Calculated properties

compound, space group, method, formation energy [eV per atom], experimental value
thorium manganese nickel germanide (ThMnNiGe2), P4_2/mmc, DFT-r2SCAN, -0.62, -
PbIF, P4/nmm, optB86b-vdW, -1.56, -
MgSO4·4H2O, P1, r2SCAN+rVV10, -1.44, MgSO4(H2O)4 (P21/c): formation enthalpy -2495.3 kJ/mol (298 K)
Fe6PtGa, P4/mmm, DFT-r2SCAN, -0.12, -
MnO(OH), Pmn2_1, r2SCAN+rVV10, -1.75, "MnO(OH) (monoclinic, P21/c): formation enthalpy -577 kJ/mol (298 K)"
Ag2BaSiTe4, I-42m, DFT-HSE06, -0.67, -
silver manganese tin selenide (Ag2MnSnSe4), Pmn2_1, r2SCAN+rVV10, -0.42, -
uranium manganese bismuth nitride (UMn2BiN), P2_1/m, r2SCAN+rVV10, -0.64, -
W3Se4Br2Cl2, Cm, r2SCAN+rVV10, -0.74, -
MoRhB, Pnma, DFT-r2SCAN, -0.33, -
lithium vanadium tungsten chloride (LiVWCl6), R3, r2SCAN+U, -1.42, -
Cs2ReCl4F2, C2/m, r2SCAN+rVV10, -2.05, -
FeIn3O6, P-6m2, r2SCAN+U, -1.81, -
lead oxide (PbO2), P-62c, DFT-PBE, -0.65, PbO2 (P42/mnm): formation enthalpy -274 kJ/mol (298 K)
bismuth hafnium tantalum oxide (BiHf2TaO8), P2, DFT-r2SCAN, -3.06, -
thiospinel FeSc2S4, -, DFT-PBE, -1.42, -
(PCl4)(Cl2)(BrCl2), P1, r2SCAN+D4, -0.56, -
potassium rhodium oxide (K2RhO3), Cmcm, DFT-r2SCAN, -1.18, -
Cs2Ba3GeCl4, I4/mmm, HSEsol, -1.77, -
YBi2O4Cl, P4/mmm, HSE06+D3, -2.17, -
barium zirconium titanium oxide (Ba4Zr3TiO12), Amm2, DFT-HSE06, -3.37, -
EuAuBi intermetallic, P6_3mc, DFT-r2SCAN, -0.82, -
NaTlPo, Pnma, r2SCAN+rVV10, -0.59, -
thallium scandium oxide (Tl5ScO4), C2/m, r2SCAN+rVV10, -1.40, -